Simulation summary

[PBE] Ba₃SrO₂Br₄ (Cm): theoretical band gap = 3.3 eV
[PBE+D3] As4S3Se3, sheet, -1% biaxial strain in its plane (remark: doubtful): electron affinity = 4.2 eV
[PBE] TiTaNbRu₉ (P4mm), in the unit cell of TiTaNbCo₉: theoretical band gap = 0.0 eV
[LAK] Ti₄CrC₅ (R3̄m), -1.5% equibiaxial strain in (0001): theoretical band gap = 0.0 eV
[PBEsol] CoPS3, sheet: theoretical band gap = 0.0 eV
[PBEsol] indium(II) selenide, freestanding sheet, -0.8% in-plane uniaxial strain perpendicular to the shortest lattice vector: electron affinity = 4.3 eV
[PBE] nickel (Fm3̄m), ferromagnetic (111) sheets with alternating magnetization (remark: doubtful: it includes the strain energy of another functional's geometry): energy relative to the ferromagnetic start = 58.90 meV per Ni atom
[PBEsol] Ti₆AlSiC₄ (P6̄m2) (remark: doubtful: the average over energy may be far from the value at the Fermi level itself, and can even change the other way): density of states within about 0.4 eV of the Fermi level = 0.312 states/eV per atom
[MACE-MPA-0 (machine-learned potential)] Ni2In2SnSb (P-4m2): shear modulus (Hill average) = 30.59 GPa, Young's modulus (Hill average) = 80.20 GPa, elastic constant C11 = 108.7 GPa, elastic constant C12 = 63.50 GPa, elastic constant C13 = 43.55 GPa, elastic constant C33 = 118.5 GPa
[r2SCAN] In3PAs2 (Imm2): energy of formation = -0.4 eV per atom
[PBE+D3(BJ)] 1T-titanium(IV) telluride, uniaxial strain ∥ [11̄00]: +2.4%, transverse dimensions constant: density of states within about 0.2 eV of the Fermi level = 0.476 states/eV per atom, mean Fermi velocity = 4.339 10⁵ m/s, energy relative to the unstrained cell = 3.799 meV/atom, uniaxial stress, positive in tension = 2.057 GPa
[PBE] ScInGaN₃ (C2/c): density = 6.529 g/cm³, mean distance to the nearest neighbour = 2.185 Å, lattice constant a = 5.454 Å, lattice constant b = 9.690 Å, lattice constant c = 5.492 Å, β of the conventional cell = 107.9 °
[PBE] Ba₂ZrTiO₆ (P4/mmm), -0.5% equibiaxial strain in (110): lattice constant a = 5.812 Å, lattice constant c = 4.129 Å, density = 6.069 g/cm³, mean distance to the nearest neighbour = 2.195 Å, shortest distance from Ti to its first shell of neighbours = 1.981 Å, longest distance from Ti to its first shell of neighbours = 2.065 Å
[PBE] InAl₂GaS₆ (Cm): mean electron mass = 0.63 electron masses
[PBEsol] chromium mononitride (P6₃/mmc): energy of formation = -0.7 eV per atom [measured: CrN (Fm-3m): formation enthalpy = -0.6395 eV/atom]
[PBEsol] BaLiAgGeSe4 (I-4), +2% uniaxial strain along [001] (remark: doubtful): static permittivity = 11
[PBEsol] TiTaAl₂ (Pmmm), P = 1.5 GPa: lowest optical phonon at the zone centre (negative if imaginary) = 91.16 cm⁻¹
[r2SCAN] RbCoAsO4 (Pna21): largest spin moment on one atom = 2.650 μB
[PBEsol] BST 50/50 (P4/mmm): volume = 12 Å³ per atom
[PBE] manganese trichloride, freestanding sheet: work function = 6.5 eV
[rev-vdW-DF2] lead monoxide (Pmn2₁), +1.6% biaxial (010) strain at constant perpendicular cell length: lowest optical phonon at the zone centre (negative if imaginary) = 55.53 cm⁻¹
[PET-OMat-S (machine-learned potential)] InSc3N4 (P4/mmm), on the lattice of YSc3N4: elastic constant C44 = 130.3 GPa, Poisson's ratio (Hill average) = 0.214, longitudinal speed of sound in a polycrystal = 7.713 km/s, transverse speed of sound in a polycrystal = 4.655 km/s, elastic Debye temperature = 661.8 K
[PBEsol] TiNaTeSe (R3m), at 8 GPa: lattice constant a = 3.595 Å, density = 5.774 g/cm³, mean distance to the nearest neighbour = 2.628 Å, mean distance from the Ti site to its 6 nearest neighbours = 2.620 Å
[SCAN] Nb₃C₂ (P6₃/mmc): theoretical band gap = 0.0 eV